r2SCAN run on ScVC2 [R-3m] finished: magnetic moment = 0.0 μB/atom
r2SCAN run on hexagonal Sc3Os3BeSi2 [P-62m] finished: magnetic moment = 0.0 μB/atom
r2SCAN run on cubic Dy4MoAl7 [F-43m] (remark: 4f moments left out) finished: magnetic moment = 0.0 μB/atom
PBE run on rhombohedral K3Au3P2 [R-3m] finished: magnetic moment = 0.0 μB/atom
PBE run on Na4LiF5 [I4/mmm] finished: magnetic moment = 0.0 μB/atom
PBE0 run on RbBePO4 [Pna21] finished: magnetic moment = 0.0 μB/atom
r2SCAN+rVV10 run on orthorhombic MgBeTe2 [Pna21] finished: magnetic moment = 0.0 μB/atom
r2SCAN+rVV10 run on cubic Cs3GaF6 [Fm-3m] finished: magnetic moment = 0.0 μB/atom
r2SCAN run on rhombohedral Sc3Ni2Cu5Zn4 [R-3m] finished: magnetic moment = 0.0 μB/atom
r2SCAN+D4 run on monoclinic LiCd2Te2F13 [C2] finished: magnetic moment = 0.0 μB/atom
r2SCAN run on orthorhombic CsLuMo2O8 [Pccm] finished: magnetic moment = 0.0 μB/atom
r2SCAN run on cubic BaSrYTaO6 [F-43m] finished: magnetic moment = 0.0 μB/atom
r2SCAN+rVV10 run on cubic Rb2O [Fd-3m] finished: magnetic moment = 0.0 μB/atom
r2SCAN run on rhombohedral ordered Sr2Hg0.5Cd0.5Sn [R-3m] finished: magnetic moment = 0.0 μB/atom
r2SCAN run on Mg2In3 [P4/m] finished: magnetic moment = 0.0 μB/atom
r2SCAN run on Sr2Mn5As4F2 [P-4m2] (remark: the magnetic order is undecided) finished: magnetic moment = 0.4 μB/atom
r2SCAN run on dhcp FeH [P63/mmc] finished: magnetic moment = 1.3 μB/atom [experimental value: FeH (ε' (double hcp), P63/mmc): saturation moment per atom = 1.1 μB (0 K, approximate, x about 1)]
r2SCAN+U run on monoclinic NaMn2F6 [C2] finished: magnetic moment = 0.0 μB/atom
r2SCAN run on tetragonal ScZrCu2 [P4/mmm] finished: magnetic moment = 0.0 μB/atom
r2SCAN+rVV10 run on hexagonal Gd2Mn2Cl [P63/mmc] finished: magnetic moment = 0.0 μB/atom
r2SCAN run on BaY2MgO5 [Immm] finished: magnetic moment = 0.0 μB/atom
r2SCAN run on tetragonal Ti5Ni4In [P4/m] finished: magnetic moment = 0.0 μB/atom
r2SCAN run on CaGeF6 [P-31c] finished: magnetic moment = 0.0 μB/atom
r2SCAN run on tetragonal MnCoSb [P42/mmc] finished: magnetic moment = 1.6 μB/atom [experimental value: MnCoSb (Fm-3m superstructure of C1b): saturation moment per atom = 1.27 μB (stoichiometric bulk sample)]